Formula & System & Theory & Remark & Result \\
\hline
interstitial C at the asymmetric 48.9° grain boundary (1 -4 0)/(-10 -2 7) (Σ51) in bcc Mo & site ranked 2 of 123 from the most stable by a learned potential, 0.81 solute atoms per nm² & r2SCAN + Landauer transport & this method missed its lab check on pure metals' clean boundaries & increase in resistance-area product over the clean boundary -0.033 fΩ m²; Sharvin-corrected specific resistance 0.986 fΩ m²; mean reflection coefficient for electrons arriving from the (1 $\bar{4}$ 0) grain 55.6 %; mean reflection coefficient for electrons arriving from the ($\bar{1}$0 $\bar{2}$ 7) grain 53.4 %; Landauer conductance per unit area 0.5522 ×10¹⁵ S/m² \\
H-containing Σ7 (0001) CSL twist boundary in hcp Ru & interstitial segregant, 0.75 atoms/nm² of boundary & r2SCAN + Landauer transport & this method missed its lab check on pure metals' clean boundaries; may not be converged & increase in resistance-area product over the clean boundary 0.002 fΩ m²; Sharvin-corrected specific resistance 0.629 fΩ m²; mean reflection coefficient for electrons 51.5 %; Landauer conductance per unit area 0.8180 ×10¹⁵ S/m² \\
Zn solute at the fcc Cu Σ5 (001) twist boundary & occupying Cu lattice sites, 3.13 solutes per nm² & LAK + Landauer transport & the same calculation in r2SCAN missed its lab check on pure metals' clean boundaries; may not be converged & increase in resistance-area product over the clean boundary 0.009 fΩ m²; Sharvin-corrected specific resistance 0.165 fΩ m²; mean reflection coefficient for electrons 15.4 %; Landauer conductance per unit area 0.9340 ×10¹⁵ S/m² \\